{"formula": "ordered ZnSe0.5Te0.5", "sg": "P2", "case": "+1.2% biaxial strain in the (100) plane", "xc": "Stillinger-Weber (force field)", "remark": "doubtful: it relaxed to a cell whose proportions differ from the given one's by over 8%", "energy relative to the unstrained cell [meV/atom]": 2.644, "mean in-plane stress, positive in tension [GPa]": 1.432}
{"formula": "Co4GeSi3", "sg": "R3", "case": "+1% uniaxial strain along [1-100]", "xc": "MACE-MPA-0 (machine-learned potential)", "energy relative to the unstrained cell [meV/atom]": 1.033, "uniaxial stress, positive in tension [GPa]": 2.957}
{"formula": "MgCd2Zn3O6", "sg": "P3m1", "case": "+2% biaxial strain in the (0001) plane", "xc": "DFT-LDA", "energy relative to the unstrained cell [meV/atom]": 4.930, "mean in-plane stress, positive in tension [GPa]": 3.174}
{"formula": "Na3Ag2Cl5", "sg": "C2/m", "case": "+0.75% uniaxial strain along [001]", "xc": "DFT (PBE)", "energy relative to the unstrained cell [meV/atom]": 0.039, "uniaxial stress, positive in tension [GPa]": 0.208}
{"formula": "BiSbI6", "case": "sheet, -2% uniaxial strain along a shortest lattice vector", "xc": "DFT (PBE)", "energy relative to the unstrained cell [meV/atom]": 0.895, "uniaxial stress, positive in tension [N/m]": -0.211}
{"formula": "CuSn4", "sg": "Ccce", "case": "+1.5% biaxial strain in the (010) plane", "xc": "MACE-MPA-0 (machine-learned potential)", "energy relative to the unstrained cell [meV/atom]": 2.441, "mean in-plane stress, positive in tension [GPa]": 1.012}
{"formula": "rhombohedral Bi", "sg": "R-3m", "case": "-1.5% uniaxial strain along [1-100]", "xc": "PW91", "energy relative to the unstrained cell [meV/atom]": 1.446, "uniaxial stress, positive in tension [GPa]": -0.732}
{"formula": "ordered Hf0.5Ti0.5Se2", "case": "two-dimensional (2D) nanosheet, +4% uniaxial strain along a shortest lattice vector", "xc": "DFT (PBE)", "energy relative to the unstrained cell [meV/atom]": 10.10, "uniaxial stress, positive in tension [N/m]": 2.208}